Computed values

MACE-MPA-0+D3(BJ) (machine-learned potential) run on SbGaO3 (No. 99) finished: minimum optical phonon frequency ω_min at the Γ point (imaginary modes negative) = -113.7 cm-1
GGA-PBEsol run on FeGa2Al6 (No. 189), ↑↑↓ spin order finished: unit-cell edge length a = 6.996 Å, c lattice constant = 3.268 Å, theoretical density = 4.282 g cm⁻³, mean nearest-neighbour distance = 2.512 Å